Simulation summary

When monoclinic Gd2O3 (ε_biax = -3.6% in the (001) plane) is calculated with GGA-PBEsol, the maximum distance from Gd to its first-shell neighbors is 2.672 Å and the ε⊥ (normal to the (001) plane) is 2.467 %.
When perovskite GdScO3 (+1.6% strain applied along the [010] axis) is calculated with GGA-PBEsol, the maximum distance from Gd to its first-shell neighbors is 2.910 Å and the avg. transverse strain εT is -0.423 %.